DFT results

| Crystal | Space group | Case | Method | ²⁷Al quadrupolar coupling constant [MHz] | Voronoi spin population of the atom [electrons] |
|---|---|---|---|---|---|
| sapphire (Al2O3) | - | oxygen-site vacancy paired with a germanium atom occupying an aluminum lattice site, charge 0, spin 1/2, about C1 symmetry, nucleus: Al with 5 O at 1.82 to 1.98 Å, 3.18 Å from the atom with the most spin | PBEsol on HSE06 geometries | 3.71 | 0.103 |
| wurtzite AlN | P63mc | Mg on Al's site, charge 0, spin 1/2, about C3v symmetry, nucleus: Al with 4 N at 1.87 to 1.91 Å, 1.91 Å from the atom with the most spin, mean of 3 alike | r2SCAN on HSE06 geometries | 5.00 | -0.004 |